formula & space group & functional & Drude plasma energy ħΩ_p [eV] & square root of the mean-square Fermi velocity [×10⁵ m/s] & product of resistivity and mean free path [×10⁻¹⁶ Ω m²] & ωp,min [eV] & ωp,max [eV] & ρ × λ (best axis) [×10⁻¹⁶ Ω m²] \\
\hline
Cu4 Pd8 Sr1 & I4/mmm, No. 139 & r2SCAN & 3.56 & 3.63 & 16.2 & 3.54 & 3.60 & 14.5 \\
B1 Ir2 Mg2 & Immm, No. 71 & r2SCAN & 5.16 & 8.22 & 15.6 & 4.22 & 5.75 & 12.6 \\